Calculated properties

formula, case, theory, remark, lattice thermal conductivity at 300 K with defect scattering from the mass difference only [W m-1 K-1], "κL (300 K, defect IFC perturbation only) [W m-1 K-1]"
cubic diamond (carbon), "substitutional Zn dopant (Zn_C), 1×10²⁰ cm⁻³ of defects in the -2 charge state, neglecting phonon-carrier scattering", r2SCAN + T-matrix and Boltzmann transport, this method missed its lab check on dopants that give free carriers, 630, 969